Ba1 Mn1 O6 U1 (space group No. 149) by r2SCAN+U -> E above hull 57 meV per atom, ρ 6.14 g cm⁻³
Co5 Zn1 (space group No. 12) by DFT-r2SCAN -> G 75.4 GPa, E-modulus 200 GPa, lateral contraction ratio ν 0.32, ρ 8.90 g cm⁻³, modulus of hydrostatic compression 189 GPa, universal anisotropy 4.2
Au2 P4 Sr3 Zn2 (space group No. 164) by DFT-r2SCAN -> enthalpy of formation -0.9 eV/atom
Bi1 Ca2 O6 V1 (space group No. 36) by DFT-r2SCAN -> mean Ca Bader volume 12.1 Å^3, mean Bi Bader volume 20.2 Å^3, mean V Bader volume 7.6 Å^3, mean O Bader volume 15.8 Å^3
In1 Pt6 Sc12 (space group No. 204) by DFT-r2SCAN -> dNN(Sc–Pt) 2.52 angstrom, dNN(Sc–In) 3.21 angstrom
Sc2Ni2Zn (space group Immm) by DFT-r2SCAN -> real part of the dielectric constant at a wavelength of 633 nm -1.6, imaginary permittivity ε″ at 633 nm 18
MgPd6Ag5 (space group Cmmm) by DFT-r2SCAN -> interband ε2 at 3 eV 10, interband ε2 at 5 eV 4.6
Fe6 Ga1 Ge1 (space group No. 123) by DFT-r2SCAN -> distance between nearest iron atoms 2.50 angstrom, dNN(Fe–Ge) 2.50 angstrom, dNN(Fe–Ga) 2.52 angstrom